Calculated properties

When ZrTiCu (P4/nmm, no. 129) is calculated with PBEsol, the electrical resistivity at 300 K is 33.7 μΩ cm.
When trigonal BaSi$_{2}$ (P$\bar{3}$m1, no. 164) (-0.75% isotropic strain within the (11$\bar{2}$0) plane) is calculated with PBEsol, the electrical resistivity at 300 K is 26.4 μΩ cm.
We ran r²SCAN on LaPd$_{2}$Au$_{4}$ (I4/mmm, no. 139) and found that its electrical resistivity at 300 K is 14.3 μΩ cm.
We ran PBEsol on Nb2Mo4IrAl (Pm) (remark: doubtful) and found that its electrical resistivity at 300 K is 179.5 μΩ cm.
When TaW$_{2}$Ru (C2/m, no. 12) is calculated with r²SCAN, the electrical resistivity at 300 K is 17.6 μΩ cm.
We ran PBEsol on Ti5Ir3 (P4/mmm) and found that its electrical resistivity at 300 K is 49.4 μΩ cm.
When Pt2AuCu (P4/mmm) is calculated with PBEsol, the electrical resistivity at 300 K is 6.1 μΩ cm.
When fluorite-type CoSi$_{2}$ (Fm$\bar{3}$m, no. 225) (+1% isotropic strain within the (001) plane) is calculated with PBEsol, the electrical resistivity at 300 K is 9.4 μΩ cm. In experiments on unstrained CoSi2 (Fm-3m), the resistivity is 15 μΩ cm (single crystal, 298 K, high residual resistivity from defects).
When RhNi (P4/mmm, no. 123) is calculated with PBEsol, the electrical resistivity at 300 K is 6.9 μΩ cm. As measured, Ni0.5Rh0.5 (alloy, Fm-3m) has a resistivity of 40.9 μΩ cm.
When TaHf$_{2}$MoCo$_{2}$ (Fmm2, no. 42) is calculated with r²SCAN, the electrical resistivity at 300 K is 136.1 μΩ cm.
We ran r²SCAN on Nb$_{3}$W$_{2}$Mo (Amm2, no. 38) and found that its electrical resistivity at 300 K is 5.9 μΩ cm.
When LaTiNi$_{2}$Ge$_{2}$ (P$\bar{3}$m1, no. 164) is calculated with r²SCAN, the electrical resistivity at 300 K is 47.2 μΩ cm.
When NbRuCu$_{4}$ (F$\bar{4}$3m, no. 216) is calculated with PBEsol, the electrical resistivity at 300 K is 23.3 μΩ cm.
When Y$_{2}$NiAuC (P4/mmm, no. 123) is calculated with r²SCAN, the electrical resistivity at 300 K is 23.3 μΩ cm.
When Au$_{2}$Pd$_{2}$In (C2/m, no. 12) (keeping the Au$_{2}$Cu$_{2}$In lattice) is calculated with r²SCAN, the electrical resistivity at 300 K is 3.5 μΩ cm.
When WRhCu$_{4}$ (F$\bar{4}$3m, no. 216) is calculated with r²SCAN, the electrical resistivity at 300 K is 73.1 μΩ cm.